| Compound | Symmetry | Method | Result |
|---|---|---|---|
| CdZn2S3 | Fdd2 | r2SCANh | magnetic moment per atom 0.0 Bohr magnetons per atom |
| Hf3GeO8 | I-42m | r²SCAN | ε∞ 4.52; lowest zone-centre optical mode frequency 89 cm⁻¹; highest zone-centre vibrational frequency including the LO shift 795 cm⁻¹; mean wavenumber of the polar vibrational modes 168 cm⁻¹ |
| Ba2HfO4 | I4/mmm, No. 139 | r2SCAN+rVV10 | shear modulus 63 GPa; Young modulus 162 GPa |
| SnS2 | Fd-3m, No. 227 | r2SCAN+rVV10 | shear modulus 31 GPa; Young modulus 77 GPa |